Simulation summary

With DFT-r2SCAN, we obtain for Sr2Cu3As4 in P-4m2 an Im ε_inter at ħω = 0.5 eV of 24, an Im ε_inter at ħω = 0.75 eV of 9.9, an Im ε_inter at ħω = 1 eV of 7.3, an Im ε_inter at ħω = 1.25 eV of 8.4, an Im ε_inter at ħω = 1.5 eV of 12 and an Im ε_inter at ħω = 2 eV of 16. With r²SCAN+U, we obtain for Ba3Cu2Al2F16 in P21 a 5p orbital population per Ba atom (occupied states) of 5.9, a centre of gravity of the occupied Ba 5p states with respect to the top of the valence band of -9.48 eV, a 3d orbital population per Cu atom (occupied states) of 9.1, a centre of gravity of the occupied Cu 3d states with respect to the top of the valence band of -2.49 eV, a 3p orbital population per Al atom (occupied states) of 0.5 and a centre of gravity of the occupied Al 3p states with respect to the top of the valence band of -4.24 eV. Calculations on A15 Mo3Ge with DFT-r2SCAN yield an unscreened Drude ħω_p of 5.83 eV, a total solar absorptance of an opaque surface of 38 %, a light transmittance τv of a 10 nm layer of 12 % and an average interband dielectric loss factor ε″ over the 800–2500 nm band of 36. Calculations on C10H8F2O2 in P-1 with r²SCAN+rVV10 yield an elastic stiffness constant C45 of 0.1 GPa, an elastic stiffness constant C46 of -3.1 GPa and an elastic stiffness constant C56 of 2.0 GPa. Calculations on Sc6AsP2S3 in C2/m with DFT-r2SCAN yield a bulk modulus K of 99 GPa. Calculations on Pa3PuN7 in Cmcm with DFT-r2SCAN yield a mean atoms-in-molecules (AIM) charge on Pa of 2.63 e, a mean atoms-in-molecules (AIM) charge on Pu of 2.22 e and a mean atoms-in-molecules (AIM) charge on N of -1.44 e. With DFT-r2SCAN, we obtain for sørensenite (Na4Be2SnSi6O18·2H2O) a m*_DOS (electrons) of 0.59 mₑ, a conduction band effective density of states Nc at 300 K of 1.1e+19 cm⁻³, a spacing of the two lowest CBs of 0.71 eV, a hole effective mass of 6.1 mₑ, a hole DOS mass mdh of 4.1 mₑ and an effective density of states in the valence band at 300 K of 2.1e+20 cm⁻³. Calculations on thiogallate-type CdAl2Se4 with r²SCAN+rVV10 yield an in-plane (ab) electron effective mass of 0.19 mₑ and a me* along c of 0.33 mₑ. With r²SCAN+rVV10 shifted to the HSE06 gap, we obtain for C17H12N2 in P-1 a n at 589 nm along the indicatrix axis 37° from the crystallographic c axis of 1.55, an index of refraction at 589 nm along a principal axis tilted 33° from b of 1.90 and a n at 589 nm along the indicatrix axis 59° from the crystallographic c axis of 2.40. Calculations on ZnSnF6 in Fm-3m with DFT-r2SCAN yield a dE_g/dP of 7.3 meV/GPa, a computed hydrostatic deformation potential of the gap (dE_g/dlnV) of -0.67 eV, a computed hydrostatic deformation potential of the lowest direct gap (dE/d ln V) of -0.67 eV and a B of 91.7 GPa. With DFT-r2SCAN, we obtain for YAuZn3 in Cmcm a ρλ along the worst axis of 13.9 ×10⁻¹⁶ Ω m². With DFT-r2SCAN, we obtain for MgCu2Zn3 in P63/mmc a ρλ along the worst axis of 12.6 ×10⁻¹⁶ Ω m². Calculations on LiSbO2 in P21/c with r²SCAN+rVV10 yield a dE_g/dP of -100 meV/GPa, a computed hydrostatic deformation potential of the gap (dE_g/dlnV) of 2.41 eV and a B of 24.0 GPa. Calculations on La2Rh4AlSi3 in P-4m2 with DFT-r2SCAN yield a CIE 1976 lightness of 74, an a* coordinate in CIELAB color space of 5, a CIELAB b* of 2 and a chroma C* of 5. Calculations on the 193Ir Mössbauer spectrum of Rh2Ir2Pt in P-3m1 with DFT-r2SCAN yield an Ir IS vs. Ir metal of 0.19 mm/s. With DFT-r2SCAN, we obtain for LaPd2B2C in I4/mmm a real relative permittivity (n² − k²) at 633 nm of 8.4 and an imaginary part of the relative permittivity at 633 nm of 11.